First-principles data

TlScMo2O8 (P-3m1), (10-12) surface, ending in O over O, from the bulk band edges; DFT (r2SCAN); electron affinity χ 4.12 eV
ScAsS3(0 0 1) slab (Pnma), S-terminated, with As beneath, from the bulk band edges; hybrid DFT (HSE06); electron affinity χ 4.88 eV
BiNiO(AsO4) (P-1), (1 2 -1) surface, terminated by O (out of 3 O), with Ni, BiO, As, O, 2 O (out of 3 O) and 3 O beneath, from the bulk band edges; hybrid DFT (HSE06); electron affinity χ 2.24 eV
Bi2TiO5(1 0 1) slab (Pnma), O-terminated, with Ti and 2 O beneath, from the bulk band edges; hybrid DFT (HSE06); electron affinity χ 2.41 eV
BaAgP(0001) slab (P6_3/mmc), terminated by a half layer of Ba, with AgP beneath, from the bulk band edges; r²SCAN+rVV10 (remark: The ionisation energy lies outside the usual range, so it may be wrong); electron affinity χ 1.01 eV
SrAl2SiS6(1 3 1) slab (C2/c), S-terminated, with Sr beneath, from the bulk band edges; r²SCAN+rVV10; electron affinity χ 3.80 eV
CuMgO2 (Cmme), (221) surface, ending in half a plane of O over half a plane of Cu, half a plane of O and Mg2O2, from the bulk band edges; DFT (r2SCAN); electron affinity χ 4.37 eV
SrCoF5(1 1 0) slab (C2/c), F-terminated, with F and F beneath, from the bulk band edges; r²SCAN+U; electron affinity χ 7.72 eV
Ag3InGa2Se6(1 0 5) slab (I-4), Se-terminated, with Ga, Se and InSe beneath, from the bulk band edges; hybrid DFT (HSE06); electron affinity χ 4.75 eV
CaPdF6(01-12) slab (R-3), F-terminated, with 2 F beneath, from the bulk band edges; hybrid DFT (HSE06); electron affinity χ 6.03 eV
Mn3Sb4(N2H4)2(OH)2S8 (P-1), (010) surface, ending in Mn over HS, from the bulk band edges; r²SCAN+rVV10; electron affinity χ 3.85 eV
Cu2SO4 (Fddd), (011) surface, ending in Cu over O, from the bulk band edges; hybrid DFT (HSE06); electron affinity χ 3.04 eV
Cu(NH3)2Br(0 1 0) slab (C2/c), terminated by 2 H, with H2Br beneath, from the bulk band edges; r²SCAN+rVV10; electron affinity χ 1.57 eV
CsBrF(1 1 0) slab (I4/mmm), CsBrF-terminated, with CsBrF beneath, from the bulk band edges; hybrid DFT (HSE06); electron affinity χ 2.74 eV
Sr3Ga4O9(0 0 1) slab (P-1), GaO-terminated, with O beneath, from the bulk band edges; DFT (r2SCAN); electron affinity χ 2.71 eV
ordered Cd0.5Zn0.5Te0.5Se0.5(2 0 -1) slab (Cc), ZnTe-terminated, with CdSe beneath, from the bulk band edges; r²SCAN+rVV10; electron affinity χ 4.31 eV
distorted infinite-layer CaFeO2(0 0 1) slab, Ca-terminated, with 2 O beneath, from the bulk band edges; hybrid DFT (HSE06); electron affinity χ -0.24 eV
Ba2IrO5(1 0 0) slab (Pnma), terminated by Ba (out of BaIr), with 2 O, O, Ir (out of BaIr) and BaO beneath, from the bulk band edges; DFT (r2SCAN); electron affinity χ 3.71 eV
CsTh2(PO4)3(1 1 0) slab (C2/c), terminated by O (out of PO), with 2 O, Cs, P (out of PO) and O beneath, from the bulk band edges; DFT (r2SCAN); electron affinity χ 2.39 eV
Li2MoO4 (R-3), (10-11) surface, ending in O over Li, Mo, O, Li (out of LiO) and 2 O, from the bulk band edges; hybrid DFT (HSE06); electron affinity χ 3.21 eV
IrF4 (Fdd2), (001) surface, ending in IrF2 over 2 F, from the bulk band edges; hybrid DFT (HSE06); electron affinity χ 5.47 eV
Zn3MoN4(1 1 0) slab (Pmn2_1), Zn-terminated, with N and Zn beneath, from the bulk band edges; hybrid DFT (HSE06); electron affinity χ 2.73 eV
Ba2LaAg5S6(1 0 -1) slab (C2/m), Ag-terminated, with AgS beneath, from the bulk band edges; hybrid DFT (HSE06); electron affinity χ 2.96 eV
silver zinc phosphate(0 2 1) slab (P2_1/c), ZnO-terminated, with AgO2 beneath, from the bulk band edges; hybrid DFT (HSE06); electron affinity χ 3.73 eV